Calculated properties

Sn2Ge4SeTe5 (space group Pm) by HSE -> theoretical largest gap near EF 0.346 eV, theoretical electronic gap between occupied and empty levels 0.346 eV